According to HSE06 on r2SCAN geometries, an O atom (bonded to 2 In and 1 Zn; 2.58 Å from the defect) at interstitial H (charge -1; as H on metal; nearest metals Zn at 1.6 Å, Zn at 1.8 Å, In at 2.7 Å, Zn at 3.2 Å and Zn at 3.6 Å) in a-InGaZnO4 cooled at a rate of 270 × 10¹² K/s (remark: such values missed their lab check; a learned potential made the glass; the structure isn't a minimum in HSE06; usually not the lowest form at this charge) has a ¹⁷O C_Q of 5.91 MHz.

At the HSE06 on r2SCAN geometries level, an O atom (bonded to 1 Ga and 2 Zn; 3.99 Å from the defect) at interstitial H (charge +1; as a hydroxyl; nearest metals Ga at 2.3 Å, Ga at 2.5 Å, Zn at 2.6 Å, In at 2.7 Å and Zn at 3.2 Å) in a-InGaZnO (In:Ga:Zn = 2:2:1) (remark: such values missed their lab check; a learned potential made the glass) shows a ¹⁷O C_Q of 5.36 MHz.

According to LAK on r2SCAN geometries, an O atom (bonded to 3 In and 1 Zn; 3.83 Å from the defect) at an O vacancy (charge +2; the missing O was bonded to 2 In and 1 Zn; nearest metals Zn at 2.0 Å, In at 2.4 Å, In at 2.5 Å, In at 3.4 Å and In at 3.5 Å) in a-InGaZnO (In:Ga:Zn = 5:1:3) (remark: such values missed their lab check; a learned potential made the glass) has a ¹⁷O C_Q of -1.54 MHz.

At the r2SCAN with semicore states level, an O atom (bonded to 1 In, 1 Ga and 1 Zn at 1.83 to 2.30 Å) in amorphous In-Ga-Zn oxide (In:Ga:Zn = 3:1:2) (defect-free, quenched sample 6) (remark: such values missed their lab check; a learned potential made the glass) shows a ¹⁷O C_Q of 2.73 MHz.

At the LAK on r2SCAN geometries level, an O atom (bonded to 1 In, 1 Ga and 1 Zn; 2.52 Å from the defect) at interstitial H (charge -1; as a hydroxyl; nearest metals Ga at 2.3 Å, Zn at 2.5 Å, In at 2.7 Å, In at 2.8 Å and Zn at 2.8 Å) in amorphous In-Ga-Zn oxide (In:Ga:Zn = 2:1:1) (remark: such values missed their lab check; a learned potential made the glass; it may ionize in a larger cell; metals trap two of the electrons, and in HSE06 such forms are almost never as stable as charge +1; includes a lasting rearrangement of the glass) shows a ¹⁷O C_Q of 4.20 MHz.

At the r2SCAN with semicore states level, an O atom (bonded to 3 In at 2.04 to 2.09 Å) in amorphous In-Ga-Zn oxide (In:Ga:Zn = 1:1:2) (defect-free, quenched sample 5) (remark: such values missed their lab check; a learned potential made the glass) shows a ¹⁷O C_Q of 6.10 MHz.

According to LAK on r2SCAN geometries, an O atom (bonded to 3 In and 2 Zn at 2.16 to 2.40 Å) in amorphous In-Zn-O with In:Zn = 1:1 (defect-free, melt-quenched sample 4) (remark: such values missed their lab check; a learned potential made the glass; the sign means little, as η is near 1) has a ¹⁷O C_Q of -1.63 MHz.

At the DFT-r2SCAN level, an O atom (bonded to 2 In and 1 Ga at 1.83 to 2.09 Å) in a-InGaZnO (In:Ga:Zn = 1:2:1) (defect-free, melt-quenched sample 1) (remark: such values missed their lab check; a learned potential made the glass) shows a ¹⁷O C_Q of 5.21 MHz and an EFG asymmetry parameter η of 0.28.

According to DFT-r2SCAN, an O atom (bonded to 1 In and 2 Ga; 3.59 Å from the defect) at an O vacancy (charge 0; the missing O was bonded to 3 In; nearest metals In at 1.6 Å, In at 2.0 Å, In at 2.2 Å, Ga at 3.0 Å and Zn at 3.2 Å) in a-InGaZnO (In:Ga:Zn = 4:2:3) (remark: such values missed their lab check; a learned potential made the glass) has a ¹⁷O C_Q of 5.23 MHz and an EFG asymmetry parameter η of 0.26.